Calculated properties

Task: estimate the PBEsol on HSE06 geometries result for the point defect Mn$_{\mathrm{Si}}$ in c-silicon (charge -1, spin 2, about Cs symmetry, nucleus: Si with 4 Si at 2.33 to 2.36 Å, 3.89 Å from the atom with the most spin, mean of 2 alike) (remark: may be spin-contaminated).
Answer: net spin on the atom (in its Voronoi cell) 0.019 electrons

Q: What does PBEsol on HSE06 geometries give for the N$_{\mathrm{i}}$–N$_{\mathrm{i}}$ center in 4H-silicon carbide (4H polytype, charge -1, spin 1/2, about C1 symmetry, nucleus: Si with 4 C at 1.85 to 1.90 Å, 2.52 Å from the atom with the most spin) (remark: this charge is never the stable one)?
A: The net spin on the atom (in its Voronoi cell) is 0.056 electrons.

Task: estimate the PBEsol on HSE06 geometries result for interstitial Ni in monoclinic HfO2 in P21/c (charge +1, spin 1/2, about Ci symmetry, nucleus: Hf with 7 O at 2.05 to 2.22 Å, 2.93 Å from the atom with the most spin, mean of 2 alike).
Answer: net spin on the atom (in its Voronoi cell) -0.002 electrons